Calculated properties

We ran PBEsol+D3 on P on the Se site (P_Se) (site 4 of 4) in SnSSe (Cm, monoclinic) (1 out of 8) (remark: doubtful: it includes the strain energy of another functional's geometry) and found that its substitution energy is 1.54 eV.
We ran DFT (PBE) on ordered Sn₀.₅Ge₀.₂₅Si₀.₂₅O₂ (Imm2, orthorhombic) and found that its energy of formation is -1.79 eV per atom.